DFT results

DFT-HSE06 gives a W_Hf-Mg_Hf pair in monoclinic hafnium oxide a metastable transition level above valence band (+1/0) of 0.64 eV and a metastable transition level below conduction band (+1/0) of 5.04 eV. DFT-r2SCAN gives a Cu_i-Ga_Si pair in alpha-quartz silica a metastable transition level above valence band (0/-1) of 6.45 eV.